DFT results

At the r2SCAN+U level, Ac$_{2}$FeSbO$_{7}$ (space group Imma, orthorhombic) shows a n(Sb 5s) per atom summed over filled states of 0.7, a VBM-referenced center of mass of the occupied Sb 5s partial DOS of -8.12 eV, a n(Sb 5p) per atom summed over filled states of 1.1, a VBM-referenced center of mass of the occupied Sb 5p partial DOS of -4.71 eV, a n(O 2p) per atom summed over filled states of 4.9 and a VBM-referenced center of mass of the occupied O 2p partial DOS of -2.31 eV.
At the r2SCAN meta-GGA level, Sr2MnRh2 (space group Immm) shows a V$_{zz}$(Sr) of -6.40 ×10²¹ V/m², an EFG asymmetry parameter η at the Sr site of 0.51, a Sr quadrupolar coupling magnitude of 47.2 MHz, a frequency of the uppermost Sr NQR line of 7.70 MHz, a V$_{zz}$(Mn) of 8.29 ×10²¹ V/m² and an EFG asymmetry parameter η at the Mn site of 0.62.
At the r2SCAN+rVV10 shifted to the HSE06 gap level, Na2LiNp3Se6 (space group C2/m) shows a refractive index in the long-wavelength limit of 2.62, an electronic dielectric constant of 6.89, an optical constant n at 589 nm of 3.09, a long-wavelength birefringence of 0.453, a birefringence Δn at 589 nm of 0.870 and an optical absorption edge at 1 μm⁻¹ (direct transitions only) of 1.61 eV.
In the lab, Sb2OS2 (kermesite, P-1) shows a density of 4.68 g/cm³. At the r2SCAN+rVV10 level, Sb$_{2}$OS$_{2}$ (space group Cmc2$_{1}$, orthorhombic) shows a distance to the convex hull of 102 meV atom⁻¹, an atomization energy per atom of 3.52 eV atom⁻¹, a mass density of 5.03 g cm⁻³ and a spin-orbit-corrected formation energy per atom of -0.586 eV atom⁻¹.
According to r2SCAN meta-GGA, La$_{2}$Pd$_{3}$GaSi$_{4}$ (space group P$\bar{4}$m2, tetragonal) has a bulk modulus K of 120 GPa.
According to r2SCAN meta-GGA, Zr$_{5}$AuIn$_{4}$ (space group P4/mmm, tetragonal) has a calculated band gap of 0.00 eV.
At the r2SCAN meta-GGA level, Sc2Zr3 (space group R-3m) shows an elastic modulus c$_{11}$ of 123 GPa, an elastic modulus c$_{12}$ of 52.4 GPa, an elastic modulus c$_{13}$ of 40.3 GPa, an elastic modulus c$_{33}$ of 131 GPa, an elastic modulus c$_{44}$ of 24.2 GPa and an elastic modulus c$_{14}$ of -15.8 GPa.
At the r2SCAN with spin–orbit coupling level, KH$_{3}$Se$_{2}$O$_{8}$ (space group P2$_{1}$/c, monoclinic) shows a valence-band spin-splitting energy of 0.00 meV, a VB spin-splitting coefficient α of 0.00 eV Å, a spin-splitting energy ΔE (CB) of 0.00 meV and a conduction-band spin-splitting constant α of 0.00 eV Å.
At the r2SCAN meta-GGA level, Ba$_{5}$NiAg (space group C2/c, monoclinic) shows a volume of 50.4 Å³/atom.
According to r2SCAN meta-GGA, Ta5W11 (space group Pm) has a mean Bader effective charge Q$_{B}$ of Ta of 0.60 e and a mean Bader effective charge Q$_{B}$ of W of -0.27 e.
At the r2SCAN meta-GGA level, K$_{4}$Pu$_{3}$ZrO$_{12}$ (space group Im$\bar{3}$m, cubic) shows a formation enthalpy of -2.80 eV atom⁻¹.
According to r2SCAN shifted to the HSE06 gap with spin–orbit coupling, Ra2SrUO6 (space group P21/c) has a refractive index in the long-wavelength limit of 1.93, an electronic dielectric constant of 3.73, an optical constant n at 589 nm of 1.97, a long-wavelength birefringence of 0.010, a birefringence Δn at 589 nm of 0.011 and a ν$_{d}$ of 37.
At the r2SCAN meta-GGA level, UFe2P2 (space group I4/mmm) shows a spontaneous magnetization of 0.18 T and a spin polarization at E$_{F}$ of -46 %.
According to r2SCAN meta-GGA, Bi$_{6}$GaNb$_{3}$O$_{18}$ (space group P1, triclinic) has a mean Bader effective charge Q$_{B}$ of Bi of 1.99 e, a mean Bader effective charge Q$_{B}$ of Ga of 2.01 e, a mean Bader effective charge Q$_{B}$ of Nb of 2.83 e and a mean Bader effective charge Q$_{B}$ of O of -1.25 e.
According to HSE06 hybrid DFT, GaRh$_{2}$O$_{6}$ (space group P4$_{2}$/mnm, tetragonal) has a calculated band gap of 0.00 eV.
According to r2SCAN shifted to the HSE06 gap, BaSr$_{3}$Pu$_{2}$N$_{6}$ (space group C2/m, monoclinic) has a refractive index in the long-wavelength limit of 2.69, an electronic dielectric constant of 7.22, an optical constant n at 589 nm of 2.83, a long-wavelength birefringence of 0.549, a birefringence Δn at 589 nm of 0.873 and an optical absorption edge at 1 μm⁻¹ (direct transitions only) of 1.55 eV.